Task: estimate the LDA result for the (0 1 0) surface of Bi1 Ga1 Se3 [P2_1/m, no. 11] (7.8 Å thin film) (remark: doubtful: the cells may differ in a second way, such as a distortion that only some of them made, so their differences needn't come from the stated change).
Answer: ionization energy 5.48 eV

Task: estimate the r²SCAN+rVV10 result for Ca1 O4 Sn1 Zn2 [Pmm2, no. 25] (remark: doubtful: it includes the strain energy of another functional's geometry).
Answer: E_form -1.86 eV atom⁻¹

Q: What does BLYP+D3(BJ) give for the (1 0 0) surface of Bi1 Cs1 Mg1 [P4/nmm, no. 129] (7.5 Å thin film)?
A: The E_vac − E_CBM is 2.09 eV.

Task: estimate the PET-OMat-S (machine-learned potential) result for Al2 Ga3 N2 P1 Sb2 [Cm, no. 8].
Answer: Voigt–Reuss–Hill shear modulus 39.91 GPa, isotropic Young's modulus in the Voigt–Reuss–Hill (VRH) scheme 102.6 GPa, maximum zone-centre phonon frequency ω_max of the modelled cell 643.9 1/cm, mixing enthalpy with respect to Cm Ga3Al2N2P3 and Cm Ga3Al2N2Sb3 32.68 meV/atom, polycrystalline Poisson's ratio ν (Hill average) 0.285 and longitudinal sound speed in the polycrystalline material 5.194 km/s

Q: What does PBEsol give for As4 Cu4 Ge3 Si1 Zr4 [I-42m, no. 121]?
A: The volume per atom is 16.1 Å³/atom.

Task: estimate the HSE06 result for the F_{O} defect (site 1 of 4) in ordered Mg0.75Zn0.25O [P4/nmm, no. 129] (6.25% F substitution).
Answer: calculated ε(lowest unoccupied) − ε(highest occupied) 0.000 eV

Q: What does PBEsol+DMFT give for PdBiS [P213]?
A: The largest local d moment surviving at long times in the paramagnet is 0.027 Bohr magnetons and the largest unscreened (instantaneous) d-shell local moment is 0.803 Bohr magnetons.

Q: What does r²SCAN give for the O_{i}^{0} defect in Mo1 Si3 Ti4 [Cmmm, no. 65] (supercell size: 32 atoms)?
A: The DOS near E_F (about ±0.4 eV) is 0.709 states/eV per atom.

Q: What does SevenNet-l3i5 (machine-learned potential) give for Al1 C1 Ta1 Zr1 [P6_3mc, no. 186]?
A: The incompressibility is 144 GPa.

Task: estimate the TM result for the Ti_{Ca} defect in Ca1 Cu4 In1 [F-43m, no. 216] (substitution level 1/4).
Answer: DOS near E_F (about ±0.4 eV) 0.401 states/eV per atom

Task: estimate the r²SCAN result for the V_{O}^{0} defect (next to 1 Ga and 1 Ge) in Ga3 Ge2 O14 Sr3 Ta1 [P321, no. 150] (relative to the pure elements, supercell of 46 atoms).
Answer: E_f 4.08 eV

Task: estimate the DD-PBE0 result for the B_{Al} defect (site 2 of 2) in Al3 In1 N6 Sc2 [P-3m1, no. 164] (substitution level 1/12).
Answer: calculated largest energy gap near the Fermi level 1.521 eV and calculated ε(lowest unoccupied) − ε(highest occupied) 1.521 eV